bare TiN(100), surface N atom (bonded to 5 Ti, and to Si of the adsorbate; 0.2 Å above the adsorbate-free surface's top heavy atom) beside intact adsorbed SiH(NMe2)3, coverage 0.86 per nm² by r2SCAN+rVV10 -> shortest N–Ti bond length 2.18 Å, d_max(N–Ti) 2.33 Å, length of the N-Si bond to the adsorbed species 1.81 Å